Computed values

compound, space group, system, functional, remark, result
YFePdSi2, I-4m2, "neutral Fe vacancy, 25-atom cell, from the pure elements", HSE06 hybrid DFT, doubtful: it includes the strain energy of another functional's geometry, E_form 0.20 eV
monoclinic MgHgO2, "C2/c, #15", "(001) slab, d_slab = 10.7 Å", DFT-LDA, -, IP 6.12 eV
monoclinic CuIn2Se3Cl, "Cm, #8", "(010) slab, d_slab = 8.2 Å", r²SCAN+D3(BJ)-ATM, -, electron affinity (EA) 4.46 eV
cubic HfPdAgIn, "F-43m, #216", -, PET-OMAD-S (machine-learned potential), -, B0 133 GPa